Formula; Symmetry; Case; Theory; Remark; Result
ordered SrClBr₀.₅I₀.₅(11-20); R3m, No. 160; 4.8 Å film; revPBE+D3; -; electron affinity χ 1.22 eV
CoPtCu; P3m1; (11-20) surface, 5.3 Å film; DFT-PBEsol; -; magnetic moment per atom 0.72 μ_B/atom
Ga₆Se₃Te₂S; -; 2D sheet; DFT-PBEsol; -; Γ-point frequency of the computational cell's topmost phonon branch 331.0 cm-1
MgSn₂GeO₄; -; 2D sheet; DFT-PBEsol; doubtful; ionization energy 5.34 eV
SnPbSSe; -; neutral Sn-on-Pb antisite defect (SnPb) in a sheet, 36-atom cell; DFT-PBE; -; "calculated widest gap in the density of states around E_F 1.246 eV; calculated energy of the lowest unoccupied state relative to the highest occupied state 1.246 eV"
LiBeIrCu; F-43m, No. 216; -; DFT-PBEsol; -; "a 5.547 Å; D_calc 10.58 g cm⁻³; average distance from each atom to its closest neighbor 2.402 Å; shortest interatomic distance d_min 2.402 Å"
Zr3Co2Ni2Si5; Pmm2; -; DFT-PBE; -; "a 4.016 Å; unit-cell parameter b 4.027 Å; c-axis lattice parameter 11.68 Å"
Ir2P; Fm-3m; (111) surface, 12.9 Å film; DFT (LDA); -; density of states N(E) averaged over approximately E_F ± 0.2 eV 0.426 states/eV per atom
Ta4Nb2CN5; Pm; neutral Nb vacancy (6-fold site), 24-atom cell; revPBE; -; density of states N(E) averaged over approximately E_F ± 0.4 eV 0.275 states/eV per atom
Co₂NiSi₆(1 0 0); Immm, No. 71; 3.8 Å film; vdW-DF-cx; -; work function φ 4.61 eV
BaSrF₂ClI; Pm, No. 6; -; DFT-PBEsol; -; E_form -3.14 eV per atom
Pb₂CGe; R3m, No. 160; -; DFT-PBEsol; doubtful: it includes the strain energy of another functional's geometry; E_form 1.05 eV per atom